DFT results

Compound	Space group	Case	Theory	Remark	Result
Ge	Fd-3m, cubic	substitutional Fe on the Ge site at the Lomer dislocation core, Burgers vector 1/2⟨110⟩, line along ⟨110⟩, glide plane (001), core structure: 5/7 ring, one defect per 16.1 Å of line	r2SCAN	the crystal between the cell's cores is strongly sheared	distance from Fe to its nearest atom (at the core, charge -2) 2.48 Å; Löwdin charge of Fe (at the core, charge -2) 0.92 e; Hirshfeld moment of Fe (at the core, charge -2) 3.34 μB; distance of its best site from the core's centre (charge -2) 2.8 Å; excess Voronoi volume of its best site in the clean core (charge -2) 22.3 %
ZnSe	F-43m, cubic	substitutional Fe on the Zn site at the Se-core 30° Shockley partial, Burgers vector 1/6⟨112⟩, line along ⟨110⟩, glide plane (111), lowest core structure found, one defect per 16.0 Å of line	r2SCAN	-	distance from Fe to its nearest atom (at the core, charge 0) 2.39 Å; Löwdin charge of Fe (at the core, charge 0) 0.99 e; Hirshfeld moment of Fe (at the core, charge 0) 3.48 μB; distance of its best site from the core's centre (charge 0) 0.4 Å; excess Voronoi volume of its best site in the clean core (charge 0) -2.1 %